DFT results

TaNbO$_5$ [Pm], uniaxial strain ε = +1.5% along [001] by vdW-DF-cx → computed VBM–CBM gap 1.7 eV
W$_3$MoS$_6$Se$_2$ [Imm2], under biaxial strain of +2% in the (010) plane by PBE+D3(BJ) → cell length a 3.248 Å, lattice parameter b 24.50 Å, lattice parameter c 5.618 Å, calculated density 7.412 g/cm3, average distance from each atom to its closest neighbor 2.439 Å, minimum first-shell distance around S 2.412 Å